rhombohedral Ga5NP4 in R3m by GFN1-xTB (tight binding) → G_Hill 37.03 GPa, Young's modulus E in the Hill approximation 94.61 GPa, single-crystal elastic constant C11 126.0 GPa, single-crystal elastic constant C12 50.49 GPa, single-crystal elastic constant C13 36.62 GPa, single-crystal elastic constant C33 138.5 GPa
trigonal Hg6S5Se in P3m1 by Stillinger-Weber (force field) → G_Hill 23.18 GPa, Young's modulus E in the Hill approximation 62.18 GPa, single-crystal elastic constant C11 98.20 GPa, single-crystal elastic constant C12 51.55 GPa, single-crystal elastic constant C13 46.57 GPa, single-crystal elastic constant C33 102.6 GPa
Al3P2As in P3m1 by GFN1-xTB (tight binding) → G_Hill 34.53 GPa, Young's modulus E in the Hill approximation 88.82 GPa, single-crystal elastic constant C11 123.6 GPa, single-crystal elastic constant C12 46.44 GPa, single-crystal elastic constant C13 38.01 GPa, single-crystal elastic constant C33 131.4 GPa
rhombohedral SnSi9 in R3m by GFN1-xTB (tight binding) → G_Hill 38.17 GPa, Young's modulus E in the Hill approximation 98.58 GPa, single-crystal elastic constant C11 132.6 GPa, single-crystal elastic constant C12 52.91 GPa, single-crystal elastic constant C13 45.84 GPa, single-crystal elastic constant C33 154.7 GPa
trigonal Mg4GeSiO8 in P3m1 by rigid-ion Morse (force field) → G_Hill 49.34 GPa, Young's modulus E in the Hill approximation 128.7 GPa, single-crystal elastic constant C11 145.8 GPa, single-crystal elastic constant C12 80.88 GPa, single-crystal elastic constant C13 64.84 GPa, single-crystal elastic constant C33 311.9 GPa
Sr2ZrNbO6 in P4/mmm by SevenNet-0 (machine-learned potential) → G_Hill 71.48 GPa, Young's modulus E in the Hill approximation 186.2 GPa, single-crystal elastic constant C11 301.9 GPa, single-crystal elastic constant C12 80.85 GPa, single-crystal elastic constant C13 85.93 GPa, single-crystal elastic constant C33 303.8 GPa
La3TiO6 in P-62m by SevenNet-l3i5 (machine-learned potential) → G_Hill 16.87 GPa, Young's modulus E in the Hill approximation 47.48 GPa, single-crystal elastic constant C11 107.9 GPa, single-crystal elastic constant C12 71.18 GPa, single-crystal elastic constant C13 62.67 GPa, single-crystal elastic constant C33 165.2 GPa
tetragonal HfZrN2 in P4/mmm by PET-OMAD-S (machine-learned potential) → G_Hill 146.4 GPa, Young's modulus E in the Hill approximation 368.7 GPa, single-crystal elastic constant C11 438.8 GPa, single-crystal elastic constant C12 224.6 GPa, single-crystal elastic constant C13 101.2 GPa, single-crystal elastic constant C33 564.9 GPa